{"formula": "Ca2TaNbO4F2", "sg": "Pma2, no. 28", "xc": "HSE06", "calculated band gap [eV]": 2.2}